DFT results

We ran DFT (LDA) on vanadium replacing Nb (14-fold site) in Nb6CP2 [C2/m] (1 of 18 replaced) and found that its electronic DOS in a window of about ±0.4 eV centered on the Fermi energy is 0.492 states/eV per atom.
When the (11-20) surface of YAlCO [R-3m] (8.6 Å film) is calculated with N12, the IP is 2.94 eV.
We ran hybrid DFT (HSE06) on Ta2VO6 [C2/m] and found that its net magnetic moment μ is 0.33 μB/atom.
In experiments on bulk Al2O3 (α, corundum, R-3c), the band gap is 8.75 eV. When the (10-10) Al2O3 surface [P63/mmc] (film thickness 10.5 Å) is calculated with hybrid DFT (HSE06), the computed band gap E_g is 4.18 eV.